Calculated properties

| formula | space group | case | theory | remark | outward relaxation relative to the bulk-terminated position [Å] | displacement parallel to the surface from the ideal bulk site [Å] | partial charge from Bader analysis [e] | shortest aluminum-vanadium distance [Å] | atomic moment μat [Bohr magnetons] |
|---|---|---|---|---|---|---|---|---|---|
| V2AlC (vanadium aluminium carbide) | #194 | (0001) facet, MAX-phase structure, 26.2 Å slab, relaxed in the 1×1 cell, cut between atomic planes 2.15 Å apart, with V outermost on one side and Al on the other, on the side cut with Al outermost, for the outermost Al atom | r2SCAN | r2SCAN probably overstates the clean faces' magnetism | 0.00 | 0.00 | -0.16 | 2.722 | 0.00 |